DFT results

When the (21-34) surface of NaBiSe2 (space group R-3m) is calculated with r2SCAN+rVV10, the surface formation energy is 0.49 J/m².
When the (110) surface of La3Ti2Ge2Si2N11 (space group P42bc) is calculated with r²SCAN, the surface formation energy is 1.67 J/m².
We ran r²SCAN on the (21-31) surface of BaPt3Zn2 (space group P6/mmm) and found that its surface formation energy is 1.24 J/m².
When the Sc2H2S (10-10) surface (space group P63/mmc) (same orientation, cut at a different position) is calculated with r²SCAN, the surface formation energy is 1.73 J/m².
When the Ru2ZrY4N (30-1) surface (space group C2/c) is calculated with r²SCAN, the surface formation energy is 1.38 J/m².
When the orthorhombic divanadium carbide (111) surface is calculated with r²SCAN, the surface formation energy is 3.04 J/m².
We ran r²SCAN on the V3Nb5Al16Li8N32 (10-3) surface (space group P1) (remark: may be polar) and found that its surface formation energy is 1.87 J/m².
When the Sn5Th2N2 (001) surface (space group I4/mmm) (same orientation, cut at a different position) is calculated with r2SCAN+rVV10, the surface formation energy is 0.31 J/m².
When the Zn4Pt (021) surface (space group Cm) is calculated with r²SCAN, the surface formation energy is 1.11 J/m².
We ran r²SCAN on the (01-12) surface of BaPbLuTaO6 (space group R3) and found that its surface formation energy is 1.06 J/m².
We ran r²SCAN on the beryllium polonide (10-10) surface (space group P63mc) and found that its surface formation energy is 0.31 J/m².
When the ZnCo7B4 (102) surface (space group Amm2) is calculated with r²SCAN, the surface formation energy is 2.65 J/m².